tetragonal RuFe2Ni3 (P4/mmm) / r²SCAN / N(E) within ~0.4 eV of E_F 0.773 states/eV per atom / spin polarization near the Fermi level -26.84 % / maximum atom-resolved spin moment 2.917 Bohr magnetons
tetragonal SrAgNiAs2 (I-4m2) / PBEsol / elastic constant C33 106.6 GPa / elastic constant C44 32.67 GPa